Task: estimate the PBEsol result for Pd2PtAgO6 (Cmmm).
Answer: atomic volume 11.4 Å^3/atom

Q: What does PBEsol give for the (100) surface of Pt2GeSi2 (P21/m) (11.9 Å film)?
A: The electronic DOS in a window of about ±0.2 eV centered on the Fermi energy is 0.428 states/eV per atom.